First-principles data

compound	space group	method	result
lithium manganese ruthenium oxide (Li3MnRuO6)	No. 5	r2SCAN+U	mean spins with what they induce (Mn) 3 μB; mean spins with what they induce (Ru) 3 μB
europium yttrium selenide (EuY2Se4)	No. 62	r2SCAN+U	mean spins with what they induce (Eu) 6.98 μB
calcium cobalt hydride (CaCoH3)	No. 221	DFT-r2SCAN	mean spins with what they induce (Co) 1.63 μB
sodium thallium osmium oxide (Na2Tl3OsO6)	No. 12	DFT-r2SCAN	mean spins with what they induce (Os) 0.99 μB
nickel gold fluoride (NiAuF)	No. 31	DFT-r2SCAN	mean spins with what they induce (Ni) 1.49 μB
cobalt chromium oxide (CoCrO3)	No. 148	DFT-r2SCAN	mean spins with what they induce (Cr) 2.9 μB
sodium lithium molybdenum bromide (NaLiMoBr6)	No. 163	r2SCAN+U+rVV10	mean spins with what they induce (Mo) 2 μB
yttrium iron boride (Y5Fe2B6)	No. 166	DFT-r2SCAN	mean spins with what they induce (Fe) 0.97 μB
Nb6GaSn intermetallic	No. 200	DFT-r2SCAN	mean spins with what they induce (Nb) 0.28 μB
bismuth nickel indium oxide (BiNiIn2O6)	No. 146	DFT-r2SCAN	mean spins with what they induce (Ni) 1.19 μB
lithium iron oxide (Li2FeO3)	No. 12	DFT-r2SCAN	mean spins with what they induce (Fe) 3.8 μB
KMoO(P2O7)	No. 14	r2SCAN+U	mean spins with what they induce (Mo) 1 μB